| compound | symmetry | case | functional | remark | result |
|---|---|---|---|---|---|
| amorphous InZnO_x (In/Zn = 1/3) | - | Zn atom (bonded to 4 O; 3.74 Å from the defect) at an O vacancy (charge 0; the missing O was bonded to 2 In and 2 Zn; nearest metals Zn at 1.5 Å, In at 1.9 Å, In at 2.4 Å, Zn at 2.6 Å and Zn at 3.0 Å) | r2SCAN | not checked against measurements; a learned potential made the glass; it may ionize in a larger cell; includes a lasting rearrangement of the glass; with the core hole its sign may differ | initial-state zinc 1s core-electron binding energy minus its mean value in the film without defects 0.17 eV; initial-state Zn 1s core-level binding energy shift relative to the same atom in the defect-free structure -0.08 eV |
| α-cristobalite SiO2(101) with 4.9 single silanols per nm² | - | etch step (*NH)2(*O)SiF + HCl(g) → (*NH)2SiClF + *OH (HCl breaking the Si-O back bond; NH in place of two of the site's O neighbours), 1.63 nm² cell | transition-state theory on r2SCAN+rVV10 | this method missed its lab check on barriers | base-10 logarithm of the reaction rate in s⁻¹ per unoccupied site, starting from the gaseous reactant at 1 Torr and 25 °C -24.3; base-10 logarithm of the reaction rate in s⁻¹ per unoccupied site, starting from the gaseous reactant at 1 Torr and 250 °C -13.0; base-10 logarithm of the reaction rate in s⁻¹ per unoccupied site, starting from the gaseous reactant at 1 Torr and 600 °C -6.8; log₁₀ of the surface reaction rate constant k (s⁻¹) from the adsorbed state at 25 °C -22.3; log₁₀ of the surface reaction rate constant k (s⁻¹) from the adsorbed state at 250 °C -7.7; log₁₀ of the surface reaction rate constant k (s⁻¹) from the adsorbed state at 600 °C 0.1 |
| low-density amorphous structure of InGaZnO$_{4}$ at 5.24 grams per cubic centimetre | - | O atom (bonded to 3 Zn at 1.93 to 1.96 Å), defect-free quenched configuration #5 | HSE06 on r2SCAN geometries | such values missed their lab check; a learned potential made the glass | ¹⁷O quadrupolar coupling constant C_Q -3.19 MHz |
| SeO$_{2}$⁺ + O dissociation pathway of isolated SeO$_{3}$⁺ | - | - | ωB97M-V//ωB97X-D3(BJ) | not checked against measurements | D(0 K) 1.01 eV |
| amorphous mixed oxide of indium, gallium and zinc in the atomic proportions 3:1:1 | - | Zn atom (bonded to 4 O at 1.99 to 2.06 Å), defect-free quenched configuration #2 | r2SCAN | such values missed their lab check; a learned potential made the glass | nuclear quadrupole coupling constant C_Q of ⁶⁷Zn 21.3 MHz; asymmetry parameter η of the electric field gradient tensor 0.48 |
| zinc-blende-type Ga$_{0.75}$Sc$_{0.25}$N alloyed with Al at a cation fraction of 16.7% | - | unstressed, disorder represented by a single Ga$_{28}$Sc$_{12}$Al$_{8}$N$_{48}$ quasirandom cell | r2SCAN | not checked against measurements | E − E$_{wz}$ 54.7 meV per formula unit |
| 3C-SiC (F-43m) with Al on 0.926% of the Si sites (4.5×10²⁰ cm⁻³) | - | periodic array of neutral dopants, at the undoped r2SCAN lattice, no spin-orbit coupling | TASK on r2SCAN geometries | the same calculation in HSE06 missed its lab check | theoretical dopant-induced band-gap change ΔE$_{g}$ between host-derived band edges -0.021 eV |
| short-circuited thin-film capacitor of (001)-oriented P4mm BaTiO$_{3}$ contacted by the RuO$_{2}$ planes of two SrRuO$_{3}$(001) electrodes | - | 17 cation planes thick, ending in BaO, cubic perovskite SrRuO3 strained to fit the film, abrupt single-domain model, with Ca in place of all the outermost cations at its top interface, polarized away from the top interface | PBEsol on r2SCAN+rVV10 geometries | not checked against measurements; sensitive to spin; a band edge is near the Fermi level in r2SCAN+rVV10, so carriers may spill into the film | out-of-plane electric field E$_{z}$ inside the film (negative if antiparallel to P) -2.2 MV/cm |
| elemental silicon-I | - | H$_{\mathrm{i}}$ center, spin-polarized, total moment 1 μB at charge state 0 and 0 μB at charge state -1, not the lowest-energy structure but a metastable one at charge state 0 | r2SCAN | one charge is never the lowest (negative U); from an extrapolated curve; such barriers missed their lab check, and real ones can be far lower | classical h⁺ capture barrier (CCD curve crossing, q$_{initial}$ = -1) 0.09 eV |
| gaseous CrI3 | - | name: chromium triiodide | ωB97M-V//ωB97X-D3(BJ) | not checked against measurements; probably a little low, as the bonds to iodine come out too short | vertical electron affinity 3.78 eV |
| Ni2Si | Pnma | free-standing 0.48 nm diameter [001] nanowire, 12 atoms per repeat, as Ni8Si4 | r2SCAN | magnetic here, unlike the bulk, perhaps spuriously; functionals differ widely on its moments; its moments gain little, and may vanish with more k-points | highest atom-resolved magnetic moment 0.48 μB; min. on-site moment μ$_{min}$ (negative if antiparallel to μ$_{max}$) -0.24 μB; net magnetic moment per 12-atom cell (sum of atomic moments) 0.05 μB |
| clean RuAl(110) surface | - | C atom (in CO; bonded to O, and to 2 Ru of the surface) of reacted tricarbonyl(2,3-dimethylbutadiene)ruthenium (split into C8H10O2Ru (on Al and Ru) and CO (on Ru)), adsorbate coverage of 1.00 per nm² | PBEsol ΔSCF on r2SCAN+rVV10 geometries | its lab check passed, but had no case like this; other products may be lower | C 1s XPS peak position on a Fermi-referenced binding-energy scale calibrated with one measured line 285.57 eV |
| HCl on an amorphous HfO$_{2}$ film surface with [OH] = 6.7 nm⁻² | - | molecular adsorption, coverage 0.84 nm⁻² | RPBE-D3//r2SCAN+rVV10 | not checked against measurements; one small patch, and a learned potential made the glass; at best metastable, as a reacted form is lower in r2SCAN+rVV10 | adsorption energy, defined as E(adsorbate/surface) − E(surface) − E(free adsorbate) -0.58 eV |
| amorphous mixed oxide of indium, gallium and zinc in the atomic proportions 1:1:2 | - | In atom (with a share of the trapped electrons; neighbours O at 2.14, 2.14, 2.39 and 2.46 Å; nearest metal Zn at 2.60 Å; 1.85 Å from the defect) at an O vacancy holding one H (charge -1; as H on metal; the missing O was bonded to 2 In and 2 Zn; nearest metals Zn at 1.6 Å, In at 1.9 Å, Zn at 2.3 Å, In at 2.8 Å and Zn at 3.5 Å) | HSE06 ΔSCF on r2SCAN geometries | not checked against measurements; a learned potential made the glass; metals trap two of the electrons, and in HSE06 such forms are almost never as stable as charge +1; without the cell's charged background, about 0.2 eV higher per unit of positive charge | ΔBE(In 3d) relative to the In mean in the defect-free film -0.42 eV |
| isolated neutral Be–Pb diatomic system | - | lowest-energy electronic solution found, vs. two non-interacting atoms | scalar-relativistic r2SCAN | not checked against measurements | pair interaction energy at an interatomic distance of 0.15 Å 9429.3 eV; pair interaction energy at an interatomic distance of 0.2 Å 5252.3 eV; pair interaction energy at an interatomic distance of 0.25 Å 3263.5 eV; pair interaction energy at an interatomic distance of 0.3 Å 2162.2 eV; pair interaction energy at an interatomic distance of 0.35 Å 1481.3 eV; pair interaction energy at an interatomic distance of 0.4 Å 1044.0 eV |
| P in place of one Si atom in the top plane of the Si-terminated NbSi2(10-12) surface | - | - | r2SCAN+rVV10 on rescaled rev-vdW-DF2 geometries | the same calculation in rev-vdW-DF2 missed its lab check on pure metals | substitution energy of P for Si (P referenced to gas-phase PH$_{3}$ minus 3/2 H$_{2}$, Si to solid Si) -1.15 eV; segregation energy relative to the equivalent site 4.1 Å below the surface (negative if this site is favored) -0.76 eV |
| first transition state in the aqueous cleavage of the Si-Si bond of SiH2(OH)-SiH2BH3⁻ (a cluster model of boron-doped silicon) by OH⁻ | - | 3 further explicit waters, etchant at 1 mol/L, associative path; at this point: Si-O forms and H transfer | B3LYP-D4/C-PCM | continuum solvation is poor at so high a charge | Si–Si(leaving group) distance 2.352 angstrom; imaginary-mode frequency ν$_{i}$ (magnitude) 852 1/cm; forming Si–O bond distance 2.766 angstrom; bond angle between the attacking and departing groups 84 deg |
| the gas-phase dissociation AlCl2(OtBu) → AlCl2 + OtBu | - | - | r2SCAN-D4//ωB97X-D3(BJ) | not checked against measurements | BDE at 0 K 4.66 eV |
| uncovered (111) face of CoSi$_{2}$ with a terminal silicon–cobalt–silicon trilayer | - | surface Co atom (bonded to 7 Si, and to Cl of the adsorbate; 0.5 Å below the adsorbate-free surface's top heavy atom) beside reacted SiH3Cl (split into SiH3 (on Co and Si) and Cl (on Co and Si)), adsorbate coverage of 0.91 per nm² | PBEsol ΔSCF on r2SCAN+rVV10 geometries | its lab check passed, but had no case like this; its calibration, in a metal, may not carry over; other products may be lower | Co 2p3/2 XPS peak position on a Fermi-referenced binding-energy scale calibrated with one measured line 778.30 eV |
| ZrO$_{2}$ in the polar orthorhombic Pca2_1 structure with Al replacing 6.25% and Sc replacing 6.25% of the cations, charge-balanced by vacancies on 3.12% of the O sites | - | unstressed, disorder represented by a single Zr$_{28}$Al$_{2}$Sc$_{2}$O$_{62}$ quasirandom cell | HSE06 on r2SCAN+rVV10 geometries | not checked against measurements; a more distorted form of the stress-free polar phase is lower | theoretical energy band gap (counting any defect levels) 5.21 eV |
| C(CHCH$_{2}$)CCCHCH ring adsorbed on Ru(10$\bar{1}$5) | - | - | r2SCAN+rVV10//rev-vdW-DF2 | the same calculation in rev-vdW-DF2 missed its lab check | ΔE$_{f}$ [CH$_{4}$(g)/H$_{2}$(g) reference] 6.49 eV |
| third transition state in the aqueous cleavage of the Si-N bond of Si(OH)3-NHSiH3 (a cluster model of silicon nitride) by water (helped by NH4⁺) | - | 3 further explicit waters, etchant at 1 mol/L, associative path; at this point: Si-N breaks | B3LYP-D4/C-PCM | - | Si–N_LG distance (LG: leaving group) 2.387 angstrom; imaginary-mode frequency ν$_{i}$ (magnitude) 177 1/cm |
| non-crystalline Ga$_{2}$O$_{3}$ | - | O atom (bonded to 3 Ga; 3.78 Å from the defect) at an O vacancy holding one H (charge -1; as H on metal; the missing O was bonded to 3 Ga; nearest metals Ga at 1.3 Å, Ga at 1.6 Å, Ga at 2.6 Å, Ga at 3.5 Å and Ga at 3.5 Å) | r2SCAN | such values missed their lab check; a learned potential made the glass; metals trap two of the electrons, and in HSE06 such forms are almost never as stable as charge +1 | ¹⁷O quadrupolar coupling constant C_Q 4.97 MHz; asymmetry parameter η of the electric field gradient tensor 0.52 |
| SiO* → O* + Si* on Al/Co-terminated CoAl(110) | - | - | optB88-vdW//rev-vdW-DF2 | not checked against measurements | reaction energy E$_{rxn}$, non-interacting separate adsorbates -0.08 eV |